Calculated properties

Formula	Case	Functional	Remark	Gibbs free energy barrier at 25 °C (largest rise from the reactants or any preceding minimum) [kJ mol⁻¹]	per-bond log10 TST rate (rate in s⁻¹) for 1 M preassociated etchant at T = 25 °C
aqueous cleavage of the Sn-O bond of Sn(CH3)(OH)2-OSn(OH)2CH3 (a cluster model of a tin-oxo resist) by HF with H3O⁺	pathway with the new ligand coordinating to the metal first, 3 additional explicit waters, preformed etchant complex at 1 mol/L	ωB97M-V/C-PCM//B3LYP-D4	this method missed its lab check; the metal has fewer neighbors than in many solids, so may react far more easily than its film; the metal may hold too few waters; ωB97M-V's barriers on metals are below measured ones; forms with a further bridge, which can be much lower, were left out	36.7	6.4